Computed values

| Crystal | Space group | Case | Functional | Remark | Result |
|---|---|---|---|---|---|
| Mn2Cr3AlSe8 | R-3m | neutral Mn-on-Cr antisite, 28-atom cell | LDA | - | net spin magnetization integrated over the cell 39 Bohr magnetons; largest local magnetic moment (spin contribution) 4.579 Bohr magnetons |
| Al2InP2As | P6_3mc | Ge_As, 1 in 8 | SCAN+rVV10 | doubtful: the moment doesn't fit the electron count, so bands are partly filled on this k-mesh | net spin magnetization integrated over the cell 0.556 Bohr magnetons; largest local magnetic moment (spin contribution) 0.133 Bohr magnetons |
| post-perovskite ZnNaF3 | Cmcm | H_i^0, 30-atom cell | GGA-PBEsol | doubtful | net spin magnetization integrated over the cell 0.193 Bohr magnetons; largest local magnetic moment (spin contribution) 0.032 Bohr magnetons |
| CaPbF6 | Fm-3m | V substituting for Pb, 1 in 4 | WC | - | net spin magnetization integrated over the cell 0.917 Bohr magnetons; largest local magnetic moment (spin contribution) 0.852 Bohr magnetons |
| Ba2RuFeO6 (barium ruthenium iron oxide) | Fm-3m | N_O, 1 in 24 | HSE | not the ground state; doubtful: the cells may be in different spin or electronic states, so their differences needn't come from the stated change | net spin magnetization integrated over the cell 18.3 Bohr magnetons |
| Mo3ZrS5Te3 | P3m1 | P_S (site 4 of 5), 1 in 20 | HSEsol | doubtful: the run may have ended in a false, metastable or unconverged electronic or spin state | net spin magnetization integrated over the cell 0.725 Bohr magnetons; largest local magnetic moment (spin contribution) 0.168 Bohr magnetons |
| BaTiO3 (barium titanium oxide) | C222_1 | Na_Ba (site 2 of 2), 1 in 6 | r²SCAN | - | net spin magnetization integrated over the cell 1 Bohr magnetons; largest local magnetic moment (spin contribution) 0.482 Bohr magnetons |
| InGaAl2N4 | P3m1 | neutral In vacancy (site 2 of 2), 48-atom cell | LDA | doubtful: the moment doesn't fit the electron count, so bands are partly filled on this k-mesh | net spin magnetization integrated over the cell 2.72 Bohr magnetons; largest local magnetic moment (spin contribution) 0.485 Bohr magnetons |
| Ca4Al6O13 | I-43m | Ti substituting for Ca, 1 in 8 | GGA-PBEsol | doubtful: the moment doesn't fit the electron count, so bands are partly filled on this k-mesh | net spin magnetization integrated over the cell 1.75 Bohr magnetons; largest local magnetic moment (spin contribution) 1.199 Bohr magnetons |
| antifluorite Mg2Ge | Fm-3m | Cr_Mg, 1 in 32 | DD-RSH-CAM | - | net spin magnetization integrated over the cell 4 Bohr magnetons; largest local magnetic moment (spin contribution) 4.034 Bohr magnetons |
| Y3RuO7 (yttrium ruthenium oxide) | C222_1 | Zr_Y (6-fold site), 1 in 12 | r2SCAN+D3(BJ)-ATM | not the ground state | net spin magnetization integrated over the cell 11 Bohr magnetons; largest local magnetic moment (spin contribution) 1.702 Bohr magnetons |
| K2SO3 | P-3m1 | Ba substituting for K (site 3 of 3), 1 in 12 | r²SCAN | - | net spin magnetization integrated over the cell 1 Bohr magnetons; largest local magnetic moment (spin contribution) 0.158 Bohr magnetons |